Calculated properties

reaction NH2OH + Sn(OH)3(OSn(OH)3) → Sn(OH)3(ONH2) + Sn(OH)4 in aqueous solution, solutes in molecular (undissociated) form, 1 M in pure water, implicit solvation only; r2SCAN-D4/SMD//B3LYP-D4 (remark: checked against only a few measurements); Gibbs energy of reaction at 25 °C: 5.3 kJ/mol
the aqueous reaction H2O2 + Si(SiH3)4 → H2O + Si(SiH3)3(OSiH3), undissociated molecules at 1 mol/L in pure water, no explicit solvent; DLPNO-CCSD(T)/CBS//B3LYP-D4 plus ωB97M-V/SMD solvation (remark: checked against only a few measurements); Gibbs energy of reaction at 25 °C: -471.8 kJ/mol
the aqueous reaction H2O + Ge(OH)3(OGe(OH)3) → Ge(OH)4 + Ge(OH)4, undissociated molecules at 1 mol/L in pure water, no explicit solvent; PBE0-D3(BJ)/SMD//B3LYP-D4 (remark: checked against only a few measurements); Gibbs energy of reaction at 25 °C: -7.2 kJ/mol
the aqueous reaction H2O + GaCl2(PH2)(H2O) → PH3 + GaCl2(OH)(H2O), undissociated molecules at 1 mol/L in pure water, no explicit solvent; r2SCAN-D4/SMD//B3LYP-D4 (remark: checked against only a few measurements); Gibbs energy of reaction at 25 °C: -11.4 kJ/mol
the aqueous reaction Cl2 + SiF2(SiH3)2 → SiF2Cl(SiH3) + SiH3Cl, undissociated molecules at 1 mol/L in pure water, no explicit solvent; LC-ωPBE-D3(BJ)/SMD//B3LYP-D4 (remark: checked against only a few measurements); Gibbs energy of reaction at 25 °C: -382.2 kJ/mol
the aqueous reaction H2O + Zn(OH)(OSn(OH)3)(H2O)2 → Sn(OH)4 + Zn(OH)2(H2O)2, undissociated molecules at 1 mol/L in pure water, no explicit solvent; r2SCAN-D4/SMD//B3LYP-D4 (remark: checked against only a few measurements); Gibbs energy of reaction at 25 °C: 3.6 kJ/mol
the aqueous reaction HF + SnH3(GeH3) → GeH3F + SnH4, undissociated molecules at 1 mol/L in pure water, no explicit solvent; DLPNO-CCSD(T)/CBS//B3LYP-D4 plus ωB97M-V/SMD solvation (remark: checked against only a few measurements; the continuum hydrates HF too weakly); Gibbs energy of reaction at 25 °C: -3.2 kJ/mol
the aqueous reaction SiF3(CH2SiH3) + H2O → SiH3(CH3) + SiF3(OH), undissociated molecules at 1 mol/L in pure water, no explicit solvent; r2SCAN-D4/SMD//B3LYP-D4 (remark: checked against only a few measurements); Gibbs energy of reaction at 25 °C: -86.6 kJ/mol
formation of CH3COOH and SiH3(OSiH3) from CH3C(O)OOH and Si2H6 in aqueous solution, solutes in molecular (undissociated) form, 1 M in pure water, implicit solvation only; ωB97M-V/SMD//B3LYP-D4 (remark: checked against only a few measurements); Gibbs energy of reaction at 25 °C: -506.0 kJ/mol; electronic energy of reaction: -512.0 kJ/mol
formation of GaCl2(OH)(H2O) and SbH3 from H2O and GaCl2(SbH2)(H2O) in aqueous solution, solutes in molecular (undissociated) form, 1 M in pure water, implicit solvation only; r2SCAN-D4/SMD//B3LYP-D4 (remark: checked against only a few measurements); Gibbs energy of reaction at 25 °C: 7.2 kJ/mol
aqueous reaction H3PO4 + [BF(OH)2(OSiH3)]⁻ → [P(O)(OH)2(OBF(OH)2)]⁻ + SiH3(OH), solutes in molecular (undissociated) form, 1 M in pure water, implicit solvation only; r2SCAN-D4/SMD//B3LYP-D4 (remark: checked against only a few measurements); Gibbs energy of reaction at 25 °C: -34.2 kJ/mol
reaction HF + Ti(NH2)3(NHTi(NH2)3) → TiF(NH2)3 + Ti(NH2)4 in aqueous solution, solutes in molecular (undissociated) form, 1 M in pure water, implicit solvation only; ωB97M-V/SMD//B3LYP-D4 (remark: checked against only a few measurements; the continuum hydrates HF too weakly); Gibbs energy of reaction at 25 °C: -100.0 kJ/mol; electronic energy of reaction: -80.8 kJ/mol
the aqueous reaction HBr + InCl2(PH2)(H2O) → PH3 + InBrCl2(H2O), undissociated molecules at 1 mol/L in pure water, no explicit solvent; r2SCAN-D4/SMD//B3LYP-D4 (remark: checked against only a few measurements); Gibbs energy of reaction at 25 °C: -60.8 kJ/mol
formation of SiH3(NH2) and SiF(NH2)(NHSiH3)2 from HF and Si(NH2)(NHSiH3)3 in aqueous solution, solutes in molecular (undissociated) form, 1 M in pure water, implicit solvation only; r2SCAN-D4/SMD//B3LYP-D4 (remark: checked against only a few measurements; the continuum hydrates HF too weakly); Gibbs energy of reaction at 25 °C: -86.7 kJ/mol
reaction HCl + Ge(OH)3(NHGe(OH)3) → Ge(OH)3(NH2) + GeCl(OH)3 in aqueous solution, solutes in molecular (undissociated) form, 1 M in pure water, implicit solvation only; r2SCAN-D4/SMD//B3LYP-D4 (remark: checked against only a few measurements); Gibbs energy of reaction at 25 °C: -52.7 kJ/mol
the aqueous reaction CH3C(O)OOH + SiH(SiH3)2(OSiH3) → CH3COOH + Si(OH)(SiH3)2(OSiH3), undissociated molecules at 1 mol/L in pure water, no explicit solvent; ωB97M-V/C-PCM//B3LYP-D4 (remark: checked against only a few measurements); Gibbs energy of reaction at 25 °C: -430.1 kJ/mol
formation of SiH3(NH2) and SiF(OH)(NHSiH3)2 from HF and Si(OH)(NHSiH3)3 in aqueous solution, solutes in molecular (undissociated) form, 1 M in pure water, implicit solvation only; r2SCAN-D4/SMD//B3LYP-D4 (remark: checked against only a few measurements; the continuum hydrates HF too weakly); Gibbs energy of reaction at 25 °C: -79.8 kJ/mol
H3PO4 + Si(OH)4 → H2O + Si(OH)3(OP(O)(OH)2) in aqueous solution, solutes in molecular (undissociated) form, 1 M in pure water, implicit solvation only; ωB97M-V/SMD//B3LYP-D4 (remark: checked against only a few measurements); Gibbs energy of reaction at 25 °C: 7.4 kJ/mol; electronic energy of reaction: -11.2 kJ/mol
formation of SiH(OH)(OSiH3)2 and SiH4 from H2O and SiH(SiH3)(OSiH3)2 in aqueous solution, solutes in molecular (undissociated) form, 1 M in pure water, implicit solvation only; PBE0-D3(BJ)/SMD//B3LYP-D4 (remark: checked against only a few measurements); Gibbs energy of reaction at 25 °C: -111.3 kJ/mol
formation of [BF2(OH)2]⁻ and H2O from [BF(OH)3]⁻ and HF in aqueous solution, solutes in molecular (undissociated) form, 1 M in pure water, implicit solvation only; PBE0-D3(BJ)/SMD//B3LYP-D4 (remark: ωB97M-V favors borates' fluorination far too much, to judge by measurements; the continuum hydrates HF too weakly); Gibbs energy of reaction at 25 °C: -53.8 kJ/mol
aqueous reaction C6H18O3Si3 (SMILES C[Si]1(C)O[Si](C)(C)O[Si](C)(C)O1) + H2O → Si(OH)(CH3)2(OSi(CH3)2(OSi(OH)(CH3)2)), solutes in molecular (undissociated) form, 1 M in pure water, implicit solvation only; LC-ωPBE-D3(BJ)/SMD//B3LYP-D4 (remark: checked against only a few measurements); Gibbs energy of reaction at 25 °C: 20.0 kJ/mol
formation of SiH2F(GeH3) and H2 from HF and SiH3(GeH3) in aqueous solution, solutes in molecular (undissociated) form, 1 M in pure water, implicit solvation only; DLPNO-CCSD(T)/CBS//B3LYP-D4 plus ωB97M-V/SMD solvation (remark: checked against only a few measurements; the continuum hydrates HF too weakly); Gibbs energy of reaction at 25 °C: -80.3 kJ/mol
formation of CH3COOH and SiH(OH)(SiH3)(OSiH3) from CH3C(O)OOH and SiH(OH)(SiH3)2 in aqueous solution, solutes in molecular (undissociated) form, 1 M in pure water, implicit solvation only; ωB97M-V/C-PCM//B3LYP-D4 (remark: checked against only a few measurements); Gibbs energy of reaction at 25 °C: -530.8 kJ/mol
formation of [Al(OH)4]⁻ and NH3 from [Al(OH)3(NH2)]⁻ and H2O in aqueous solution, solutes in molecular (undissociated) form, 1 M in pure water, implicit solvation only; PBE0-D3(BJ)/SMD//B3LYP-D4 (remark: checked against only a few measurements); Gibbs energy of reaction at 25 °C: -73.1 kJ/mol
formation of Si(OH)(GeH3)3 and GeH4 from H2O and Si(GeH3)4 in aqueous solution, solutes in molecular (undissociated) form, 1 M in pure water, implicit solvation only; LC-ωPBE-D3(BJ)/SMD//B3LYP-D4 (remark: checked against only a few measurements); Gibbs energy of reaction at 25 °C: -29.8 kJ/mol
formation of SiF2(OH)(NH2) and SiH3(OH) from NH3 and SiF2(OH)(OSiH3) in aqueous solution, solutes in molecular (undissociated) form, 1 M in pure water, implicit solvation only; LC-ωPBE-D3(BJ)/SMD//B3LYP-D4 (remark: checked against only a few measurements); Gibbs energy of reaction at 25 °C: 36.0 kJ/mol
formation of H2O and Si(OH)(PH2)(SiH3)(OSiH3) from H2O2 and Si(OH)(PH2)(SiH3)2 in aqueous solution, solutes in molecular (undissociated) form, 1 M in pure water, implicit solvation only; r2SCAN-D4/SMD//B3LYP-D4 (remark: checked against only a few measurements); Gibbs energy of reaction at 25 °C: -512.7 kJ/mol
formation of H2O and GeH(OH)(GeH3)2 from H2O2 and GeH2(GeH3)2 in aqueous solution, solutes in molecular (undissociated) form, 1 M in pure water, implicit solvation only; r2SCAN-D4/SMD//B3LYP-D4 (remark: checked against only a few measurements); Gibbs energy of reaction at 25 °C: -348.1 kJ/mol
formation of H2O and GeH(OH)2(GeH3) from H2O2 and GeH2(OH)(GeH3) in aqueous solution, solutes in molecular (undissociated) form, 1 M in pure water, implicit solvation only; LC-ωPBE-D3(BJ)/SMD//B3LYP-D4 (remark: checked against only a few measurements); Gibbs energy of reaction at 25 °C: -378.9 kJ/mol
reaction HBr + Ta(O)(OH)2(OTa(O)(OH)2) → Ta(O)Br(OH)2 + Ta(O)(OH)3 in aqueous solution, solutes in molecular (undissociated) form, 1 M in pure water, implicit solvation only; DLPNO-CCSD(T)/CBS//B3LYP-D4 plus ωB97M-V/SMD solvation (remark: checked against only a few measurements); Gibbs energy of reaction at 25 °C: -5.7 kJ/mol
formation of SiF3(OH) and GeH4 from SiF3(GeH3) and H2O in aqueous solution, solutes in molecular (undissociated) form, 1 M in pure water, implicit solvation only; PBE0-D3(BJ)/SMD//B3LYP-D4 (remark: checked against only a few measurements); Gibbs energy of reaction at 25 °C: -88.8 kJ/mol
aqueous reaction H2O2 + H8OSi4 (SMILES O[SiH]1[SiH2][SiH2][SiH2]1) → H2O + H8O2Si4 (SMILES O[SiH]1O[SiH2][SiH2][SiH2]1), solutes in molecular (undissociated) form, 1 M in pure water, implicit solvation only; DLPNO-CCSD(T)/CBS//B3LYP-D4 plus ωB97M-V/SMD solvation (remark: checked against only a few measurements); Gibbs energy of reaction at 25 °C: -558.1 kJ/mol